DFT results

crystal  case  functional  remark  Ge 3d5/2 binding energy (referenced to the vacuum level of the adsorbate-free surface, calibrated to one measured line) [eV]  ΔE_B(Ge 3d5/2) relative to the substrate line [eV]
bare Ge(100) in the p(2×2) buckled-dimer reconstruction  surface Ge atom (bonded to 3 Ge, and to Si of the adsorbate; 0.5 Å below the adsorbate-free surface's top heavy atom; one of 2 alike) beside the adsorbed product of the step Si2Cl6 → SiCl3* + SiCl3* (SiCl3 = trichlorosilyl), adsorption density 0.78 nm⁻²  PBEsol ΔSCF on r2SCAN+rVV10 geometries  its lab check passed, but had no case like this; a 3p hole stands in for the 3d one; the product may have lower forms  33.87  0.05